DFT results

Q: What does HISS+SOC give for SrIn2SnO6 (R-3)?
A: The computed band gap is 4.85 eV.

Q: What does LDA give for a sheet of CaMgP2Se6 (R3) (4-layer slab)?
A: The computed band gap is 2.03 eV.

Q: What does TPSSh give for beta-lutetium orthoborate?
A: The computed band gap is 6.23 eV.

In experiments on bulk PdS (P42/m), the band gap is 1.6 eV.
Q: What does r2SCAN give for the (101) surface of palladium monosulfide (P42/mmc) (d_slab = 9.1 Å)?
A: The computed band gap is 0.47 eV.

Task: estimate the r²SCAN+D3(BJ) result for a sheet of TaMoS2Se2 (Pmc21) (1-layer-thick film).
Answer: computed band gap 0.00 eV

Q: What does HSE06 give for NbVNi6 (P-6m2)?
A: The computed band gap is 0.00 eV.

Task: estimate the HISS result for the (110) surface of Pb3SnSe3Te (P4mm) (9.4 Å film).
Answer: computed band gap 0.65 eV

Task: estimate the BEEF-vdW result for the (001) surface of Cu4MnTe4 (I-42m) (11.8 Å film).
Answer: computed band gap 0.00 eV

Q: What does vdW-DF2 give for CoRuAg3Cu3 (P2/m)?
A: The computed band gap is 0.00 eV.

Q: What does SOGGA give for the (10-11) surface of CaSn2Bi2 (R-3m) (11.6 Å film)?
A: The computed band gap is 0.00 eV.

Q: What does HSE06+D3(BJ) give for Ca2SCl2 (R-3m)?
A: The computed band gap is 4.83 eV.

Q: What does HISS give for a (110) film of In2Te (~12 Å thick)?
A: The computed band gap is 0.00 eV.

Task: estimate the HSE06 result for the (10-10) surface of ScCuGe (P-62m) (11.1 Å film).
Answer: computed band gap 0.00 eV

Task: estimate the HSE06 result for Sr2AsI (R-3m).
Answer: computed band gap 2.21 eV

Q: What does HSE12s+SOC give for a sheet of CoI3 (R-3) (2-layer slab)?
A: The computed band gap is 1.50 eV.

In the lab, bulk Ni0.3333TiS2 (alloy) shows a band gap of 0 eV (a metal, no gap).
Task: estimate the r²SCAN+rVV10 result for the (11-20) surface of Ti3NiS6 (R-3) (d_slab = 8.6 Å).
Answer: computed band gap 0.00 eV